Formula, Symmetry, System, Functional, Result
NiAs-type IrSn, P6_3/mmc, (0001) in-plane biaxial strain of +0.8%, PET-OMat-S (machine-learned potential), "energy relative to the unstrained cell 1.614 meV/atom; mean in-plane stress, positive in tension 1.578 GPa"
cubic ZnS, -, +2% axial strain along [110] at fixed cross-section, Stillinger-Weber (force field), "energy relative to the unstrained cell 2.474 meV/atom; uniaxial stress, positive in tension 2.013 GPa"
hexagonal graphite (C), -, -4.5% axial strain along [11-20] at fixed cross-section, DFT-LDA, "energy relative to the unstrained cell 63.93 meV/atom; uniaxial stress, positive in tension -55.08 GPa"
trigonal SrAlGeH, P3m1, "+2% (0001) biaxial strain, out-of-plane dimension fixed", SevenNet-0 (machine-learned potential), "energy relative to the unstrained cell 5.199 meV/atom; mean in-plane stress, positive in tension 1.968 GPa"